First-principles data

Compound	Symmetry	experimental value	Functional	Result
LaCo3Si2	Imma	-	r²SCAN	formation energy from the elements -0.5 eV/atom
BaSiF6	R-3m	-	DD-r2SCANH with spin-orbit coupling	theoretical Eg 13.9 eV
Nb3Si	Pnma	Nb3Si (hexagonal): density 7.8 g/cm³	r²SCAN	mass density 7.48 g/cc; formation energy with respect to competing phases 72 meV atom⁻¹; E_coh 6.41 eV/atom; electronic density of states at the Fermi level N(EF) 0.55 per eV per atom
Zr₂V₃Fe	R3̄m, no. 166	-	r²SCAN	mass density 6.71 g/cc; E_coh 5.06 eV/atom; electronic density of states at the Fermi level N(EF) 0.80 per eV per atom
KP₅	Imm2, no. 44	-	r²SCAN	mass density 1.84 g/cc; formation energy with respect to competing phases 109 meV atom⁻¹; E_coh 3.17 eV/atom
MnTiO₃-II	-	-	r²SCAN	theoretical Eg^dir 1.67 eV
AlB2-type YB₂	P6/mmm, no. 191	density 5.07 g/cm³ (AlB2 type, calculated from lattice constants, X-ray density)	GGA-PBE	mass density 5.06 g/cc; E_coh 6.14 eV/atom; electronic density of states at the Fermi level N(EF) 0.32 per eV per atom
Bi2InO2F5	Cm	-	r2SCAN+rVV10	cell volume per atom 14 Å³ per atom
BaCr₂O₃I	P2₁/m, no. 11	-	r2SCAN+rVV10	net spin moment 0.0 μB per atom
CrWCl₆	P312, no. 149	-	r2SCAN+U	theoretical Eg 1.8 eV
MgIn₂Te₄	I4̄, no. 82	-	r²SCAN	ε∞ (r2SCAN) 7.55
Sr2PtGe	Cmcm	-	GGA-PBE	formation energy from the elements -0.7 eV/atom